Calculated properties

With HSE06, we obtain for wolframite-type gallium orthotantalate (biaxial ε∥ = -1%, (010) plane) (remark: doubtful) a harmonic average of the effective mass of holes over crystal directions of 1.248 mₑ.